Calculated properties

hydroxylated (101) surface of α-cristobalite SiO2, 4.9 OH nm⁻², all single silanols, reaction O-H* + HfCp(NMe2)3 → O-Hf(NMe2)3* + CpH (first ligand exchange), 1.63 nm² supercell / ωB97M-V//r2SCAN+rVV10 (remark: r2SCAN+rVV10 missed its lab check on barriers; a higher saddle may lie on the way; includes a rearrangement after desorption) / max(E_j − E_i) over all states i and later states j of the reaction path, including the desorbed state 1.08 eV
fluorinated monoclinic HfO2(-111) surface at a F coverage of 18.3 nm⁻², ligand transfer F* + NbCl5 → Cl* + NbFCl4, which hands Cl to a top Hf atom (originally bonded to 5 F and 3 O), 1.31 nm² supercell / r2SCAN+rVV10 (remark: this method missed its lab check on barriers; a higher saddle may lie on the way; the product has a lower form; the starting site has a lower form; the surface is metastable, as it has a lower form) / largest cumulative energy rise from any state to a later one on the reaction and desorption pathway 1.54 eV